Computed values

ωB97X-D3(BJ) gives gaseous IrO(OH) (name: hydroxooxoiridium) a shortest centre–ligand Ir–O bond distance of 1.649 angstrom, a maximum Ir–O distance (central atom to ligand) of 1.784 angstrom and a θ(O–Ir–O) of 174 deg.